Compound	System	Functional	Remark	Result
a Si dangling bond (backed by three N) with As in place of the Si near the interface of SiO2 on Si3N4	6.8 Å into the amorphous Si3N4 from interface 1	r2SCAN meta-GGA	one site in one model; one charge is only metastable; the glass itself may hold the carrier; the same calculation in HSE06 missed its lab check	(+2/+1) charge transition level above the VBM of amorphous Si3N4 -0.02 eV; (+2/0) charge transition level above the VBM of amorphous Si3N4 -0.17 eV; (+1/0) charge transition level above the VBM of amorphous Si3N4 -0.33 eV
interstitial H near the interface of Si3N4 on Si(111)	0.3 Å into the Si from interface 1, bonded to 1 N at charge +1, bonded to 1 Si at charge -1	HSE06 hybrid DFT	one site in one model; one charge is only metastable; its depth differs with its charge; this method missed its lab check	(+1/-1) charge transition level above the VBM of amorphous Si3N4 2.98 eV; trap level (+1/-1) below EC of a-Si3N4 1.47 eV
V_N defect in the interface region of a-Al2O3 on a-Si3N4	5.2 Å into the amorphous Si3N4 from interface 2, at a site bonded to 3 Si	HISS	one site in one model; the defect moves or rebonds away from this site; its rebonding leaves an atom further out short of a bond; not converged with the cell's size; the same calculation in HSE06 missed its lab check	(+3/-1) charge transition level above the VBM of amorphous Si3N4 3.08 eV